ZrHfSeS₃O₂, free-standing 2D crystal by GGA-PBE (remark: doubtful) → VBM depth below vacuum 5.27 eV
ordered Cd₀.₅Hg₀.₂₅Zn₀.₂₅Te (#5) by PBEsol+D3(BJ) → electron effective mass 0.05 m₀
ordered GaTe₀.₅Se₀.₅, free-standing 2D crystal by GGA-PBE (remark: doubtful) → EA 4.34 eV
ordered SnS₀.₅Se₀.₅ (#38), free-standing 2D crystal, 2-layer-thick film by rev-vdW-DF2 → mean nearest-neighbor separation 2.658 Å, out-of-plane distance between the outermost atoms 8.641 Å, mean interlayer d-spacing 5.793 Å
ScIn3O6 (R3), Zr substituting for Sc, 1 in 4 by LDA → cell length a 5.447 Å, c-axis length 14.40 Å, mean distance between the dopant and its 6 nearest neighbours 2.104 Å, change in cell volume per atom 1.393 %
Si2GeSn (R3m), (11-20) surface, 8.2 Å film, hydrogen-capped by GGA-PBEsol → VBM depth below vacuum 4.59 eV
Al₇P₃As₄ (#5) by HSE06@PBE → calculated energy gap 2.17 eV
ordered In₀.₅Ga₀.₂₅Al₀.₂₅Sb₀.₂₅As₀.₇₅ (#25) by GGA-PBEsol → longitudinal wave speed c_L in a polycrystal 4.342 km s⁻¹, speed of sound (shear waves, polycrystal) 2.401 km s⁻¹, θ_D from the mean sound velocity 266.1 K